First-principles data

[PBE0] ordered MgS₀.₂₅Se₀.₂₅Te₀.₅ in Pm, P_Se, substituted fraction x = 1/4 (remark: doubtful): M_tot per cell = 1 μ_B
[DFT (PBE)] N1 O1 Sc1 V1 in R3m, (11-20) face, 4.5 Å thick layer (remark: doubtful): electron work function = 2.40 eV